Simulation summary

amorphous SiO2 with 4.1 OH/nm², reaction [C4H9O3P]H* + MoCl5 → [C4H9O3P]MoCl4* + HCl at a full inhibitor layer of butylphosphonic acid (bound by BuPO3H2 + OH* → PC4H10O3* + H2O; 3.4 per nm²), 1.45 nm² supercell, gas pressure 10 Pa by transition-state theory on HSE06-D3(BJ)//r2SCAN+rVV10 (remark: not checked against measurements; a chelated product may be lower; an unconfirmed saddle; one patch of a glass that a learned potential made; the slab has a lower form; with estimated vibrations) -> lg(r_net / s⁻¹) per site, competing pathways excluded, T = 250 °C -0.1, lg(r_net / s⁻¹) per site, competing pathways excluded, T = 400 °C -0.2, lg(r_net / s⁻¹) per site, competing pathways excluded, T = 550 °C -0.2